Task: estimate the rev-vdW-DF2 on r2SCAN+rVV10 geometries result for HF (one molecule) on free-standing h-BN monolayer with a mono-H-terminated 13-atom pore (the three rings about one B, 9 rim atoms) (remark: r2SCAN+rVV10 missed its lab check on the few such cases measured; partly strain, at r2SCAN+rVV10's lattice constant).
Answer: barrier to pass through the sheet from its physisorption well 0.128 eV